crystal & space group & system & theory & remark & excess potential energy ΔE_pot over the pristine lattice at the trajectory's highest-energy snapshot [eV] \\
\hline
BN & No. 216 & lattice N atom given an initial recoil energy, E_recoil = 29.7 eV, single run, T = 0 K, N = 184 atoms, CN = 4 (B), PKA direction [0.17 -1 0.01], 48° off the PKA→B bond vector, impact parameter b = 0.6 Å to N 3.6 Å ahead & HSE06 on r2SCAN geometries & not checked against measurements & 26.18 \\